DFT results

## orthorhombic Pt5Cu2Ga (Pbam), Ag replacing Cu (Ag_Cu), on 1 of 8 sublattice sites
HSE06 hybrid DFT results
substitution energy: 0.80 eV

## V2Ru, film with its surfaces parallel to the (0001) planes, roughly 13 Å in thickness, a {111} face of the cubic parent, outermost vanadium substituted with tantalum
HISS results
calculated bandgap: 0.00 eV

## tetragonal Ba2CoAgN (P4/mmm), B replacing N (B_N), on 1 of 6 sublattice sites
r2SCAN+SOC results
density of states within about 0.4 eV of the Fermi energy: 0.524 states/eV per atom

## orthorhombic Rb2PdF3Br (Amm2), neutral Rb vacancy (V_Rb), supercell of 28 atoms
DD-r2SCANH results
remark: doubtful: a hybrid seldom loses a moment, so this one has probably kept a false state from its start
calculated max. energy gap near EF: 4.287 eV
calculated energy gap between occupied and unoccupied states: 0.000 eV
net μ_spin per cell: 0.000 μ_B
largest local spin magnetic moment μ_spin: 0.072 μ_B

## orthorhombic TiIr2(010) surface (Cmmm), thickness t = 11.8 Å
PBEsol+DMFT results
maximum long-time d-shell magnetic moment in the paramagnetic phase: 0.110 μ_B
largest instantaneous d-electron local moment: 1.564 μ_B
quasiparticle mass renormalization: 1.039

## tetragonal NbPd3Zn2 (P4/mmm)
N12 results
density of states within about 0.4 eV of the Fermi energy: 0.428 states/eV per atom

## monoclinic BaAgSbSe3 (P21/m)
MS1 results
formation energy: -0.85 eV per atom

## monoclinic RhNiCu2 (C2/m)
SevenNet-l3i5 (machine-learned potential) results
remark: without LO-TO splitting
highest optical phonon frequency at Γ: 257 1/cm

## tetragonal Rb2VF2Br4(100) surface (I4/mmm), thickness t = 11.2 Å
HSE06 hybrid DFT results
remark: doubtful: the step to a band edge, which was taken from another method's bands, may not hold here
VBM depth below vacuum: 6.96 eV

## rhombohedral LaAlO3 (R-3c), Pb substituting for Al, 25% Pb
HSE06 hybrid DFT results
calculated max. energy gap near EF: 2.061 eV
calculated energy gap between occupied and unoccupied states: 0.755 eV
net μ_spin per cell: 1 μ_B
largest local spin magnetic moment μ_spin: 0.232 μ_B
measured: undoped LaAlO3 (perovskite, R-3c): band gap 5.6 eV

## tetragonal CaCo2Si2N(100) surface (I4/mmm), thickness t = 3.7 Å
r2SCAN meta-GGA results
remark: doubtful
spin polarization ratio near the Fermi energy: -14.91 %

## trigonal TiNi3Zn2(10-10) surface (P-3m1), thickness t = 7.1 Å
r2SCAN meta-GGA results
average nearest-neighbor distance ⟨dNN⟩: 2.378 Å
slab thickness d between the centres of the outermost atoms: 5.803 Å
minimum nearest-neighbour distance: 2.255 Å